Calculated properties

Calculations on Cu3Au-type Mn3Sb (111) (8.7 Å film) with LDA yield an electronic density of states near the Fermi level (within about 0.2 eV) of 1.427 states/eV per atom, a degree of spin polarisation around EF of -29.68 % and a maximum local spin moment of 3.143 Bohr magnetons. With rVV10, we obtain for TaMo3S6Se2 (P-6m2) an electronic density of states near the Fermi level (within about 0.4 eV) of 0.214 states/eV per atom. With HLE16, we obtain for a freestanding sheet of SnZnTe2 (remark: doubtful) a conduction band minimum below the vacuum level of 5.6 eV. With LDA, we obtain for Cl(S) (site 2 of 3) in Y3CuGeS7 (P63) (1 in 28) (remark: doubtful: it includes the strain energy of another functional's geometry) an energy of substitution of 0.7 eV. Calculations on a (0001)-oriented film of MoPt3Pd3 (about 9 Å thick (on the ordered crystal's own axes), with Au for the outermost Pd) with PBEsol yield a work function φ of 5.3 eV. With r²SCAN, we obtain for Ir3CuZn4 (100) (I4/mmm) (10.5 Å film) an average nearest-neighbor distance of 2.550 Å, a distance between the top and bottom atomic planes of the slab of 8.721 Å and a closest atom–atom distance of 2.496 Å. With PBEsol, we obtain for MgCd2Se3 (10-10) (P-3m1) (6.8 Å film) a surface energy σ of 0.7 J/m2. With r2SCAN+D3(BJ), we obtain for Sn2SSe3 (P2/m) a mean interlayer d-spacing of 6.161 Å. Calculations on Cd substituting for Na in Na2Ba2UO2S4 (P-1) (16.7% Cd) with HSE06 yield a theoretical E_gap (HOMO-LUMO) of 1.966 eV, a net spin magnetisation per cell of 1 Bohr magnetons and a maximum local spin moment of 1.080 Bohr magnetons. With r²SCAN, we obtain for Mg3Zn2In (110) (P4/mmm) (4.6 Å film) an average nearest-neighbor distance of 2.842 Å, a distance between the top and bottom atomic planes of the slab of 3.402 Å and a closest atom–atom distance of 2.726 Å. With r²SCAN, we obtain for a freestanding sheet of YFeF6 (C2/m) (2 layers) a valence band maximum below the vacuum level of 9.0 eV. Calculations on YPdNiIn (F-43m) with HSEsol+SOC yield an electronic density of states near the Fermi level (within about 0.2 eV) of 0.460 states/eV per atom and an average band velocity magnitude at EF of 7.078 10⁵ m/s. Calculations on the (110) surface of TaW4Ir5 (P4/mmm) (3.9 Å film) with PET-OMat-S (machine-learned potential) yield a surface energy σ of 3.0 J/m2. With r²SCAN, we obtain for V2Fe3Ge (P63/mmc) an electronic density of states near the Fermi level (within about 0.4 eV) of 0.762 states/eV per atom, a degree of spin polarisation around EF of 38.94 % and a maximum local spin moment of 2.148 Bohr magnetons. With HSE06+D3(BJ), we obtain for Mo4ReS5Se5 (P1) an electronic density of states near the Fermi level (within about 0.4 eV) of 0.259 states/eV per atom, a degree of spin polarisation around EF of 13.01 % and a maximum local spin moment of 0.492 Bohr magnetons. Calculations on K2TaNbO6 (Fm-3m) with SCAN+rVV10 yield an enthalpy of mixing ΔH_mix from the Pm-3m end members KTaO3 and KNbO3 of 0.143 meV/atom. Calculations on Cd substituting for In in InGaAsSb (P3m1) (1 in 9) with HSE06 (remark: doubtful: it includes the strain energy of another functional's geometry) yield an energy of substitution of 0.8 eV. Calculations on Fe3Ni4 (001) (Immm) (8.7 Å film) with EAM (force field) yield a surface energy σ of 1.7 J/m2. With PBEsol, we obtain for In(Ru) in marcasite-type RuN2 (1 in 8) an electronic density of states near the Fermi level (within about 0.4 eV) of 0.367 states/eV per atom. Calculations on Ni(Cu) in stannite Cu2ZnGeS4 (1 in 10) with r2SCAN+rVV10 yield a net spin magnetisation per cell of 1 Bohr magnetons and a maximum local spin moment of 0.751 Bohr magnetons. Calculations on Zn substituting for Cd (site 2 of 4) in MgCd4S2Se3 (Cm) (1 in 12) with r²SCAN yield an energy of substitution of -0.1 eV. Calculations on Na(Ca) in cubic antiperovskite Ca3SnO (4.76% Na) with HSE06 yield a theoretical max. energy gap near EF of 0.354 eV and a theoretical E_gap (HOMO-LUMO) of 0.000 eV. Calculations on TaAl6 (001) (I4/mmm) (14.3 Å film) with HSE06 yield an electronic density of states near the Fermi level (within about 0.2 eV) of 0.447 states/eV per atom. With rVV10, we obtain for a freestanding sheet of NbNi2Te2Se (P21/m) (2 layers) an electronic density of states near the Fermi level (within about 0.2 eV) of 0.523 states/eV per atom.